When Li2HfTiRh2GeSi (R3m) is calculated with r²SCANh, the net magnetic moment is 0.00 μB/atom.
When Cs8TlPb6BiO12 (R3) is calculated with HSE06, the net magnetic moment is 0.00 μB/atom.
When Pb3WO6 (R3) is calculated with HSE06, the net magnetic moment is 0.00 μB/atom.
We ran optB86b-vdW on Mo2SiSe2S4 (P-3m1) and found that its net magnetic moment is 0.00 μB/atom.
When half-Heusler MgCuSb (F-43m) is calculated with r²SCAN+rVV10, the net magnetic moment is 0.00 μB/atom.
When MnFeNi6 (P4/mmm) is calculated with r²SCAN, the net magnetic moment is 1.35 μB/atom.
We ran r²SCAN on Li2NiGeO4 (P4122) and found that its net magnetic moment is 0.00 μB/atom.
We ran r²SCAN on NiRu2Te6 (P-3) and found that its net magnetic moment is 0.00 μB/atom.
When K4Pr2Se3S4 (P2) is calculated with r²SCAN+rVV10 (remark: 4f moments left out), the net magnetic moment is 0.00 μB/atom.
We ran r²SCAN+U on NiMn4O5 (I4/m) and found that its net magnetic moment is 0.00 μB/atom.
We ran r²SCAN on TaNi2Zn (Fm-3m) and found that its net magnetic moment is 0.00 μB/atom.
We ran r²SCAN on SnTa2MoSe3S3 (P3m1) and found that its net magnetic moment is 0.00 μB/atom.